Compound & Space group & Functional & Result \\
\hline
NbPtAg3Pd & P1 & HSE06 & mean density of states in a window of roughly ±0.4 eV centred on EF 0.483 states/eV per atom \\
MoTiCSi & R3m & PET-MAD-S 1.6 (machine-learned potential) & VRH shear modulus G 99.75 GPa; E_VRH 252.5 GPa; elastic stiffness constant C11 279.7 GPa; elastic stiffness constant C12 100.1 GPa; elastic stiffness constant C13 131.2 GPa; elastic stiffness constant C33 351.4 GPa \\